## the gas-phase dissociation CaI2⁺ (rearranged) → CaI⁺ + I
ωB97M-V//ωB97X-D3(BJ) results
remark: not checked against measurements
dissociation energy at 0 K: 1.04 eV

## a single Co adatom at a B step (with a triangular microfacet) of Cu(111)
transition-state theory on PBEsol with r2SCAN+rVV10's prefactor results
remark: the same calculation in r2SCAN+rVV10 missed its lab check on barriers; the prefactor is assumed, and may be tenfold off; only a scale, as the barrier is under 3 kT
rate constant k(100 °C) per path for descent of the step by the exchange mechanism: 1.1e+11 s⁻¹
rate constant k(250 °C) per path for descent of the step by the exchange mechanism: 2.6e+11 s⁻¹
rate constant k(400 °C) per path for descent of the step by the exchange mechanism: 4.1e+11 s⁻¹

## gaseous 1-methoxy-2-methyl-2-propanol (Hmmp), O atom (bonded to H and C), in the isolated-molecule limit
PBEsol ΔSCF on r2SCAN+rVV10 geometries results
vacuum-referenced O 1s core-level binding energy calibrated against one experimental peak: 538.11 eV
E_B(O 1s) − E_B(O 1s of O bonded to 2 H in gas-phase H₂O): -1.79 eV

## amorphous InGaZnO4 of low density (5.24 g/cm³), O atom (bonded to 1 In and 2 Ga; 3.10 Å from the defect) at interstitial H (charge -1; as H on metal; nearest metals In at 1.7 Å, Ga at 3.1 Å, Ga at 3.5 Å, Zn at 3.7 Å and Ga at 3.7 Å)
LAK on r2SCAN geometries results
remark: such values missed their lab check; a learned potential made the glass; usually not the lowest form at this charge
¹⁷O C_Q: 6.16 MHz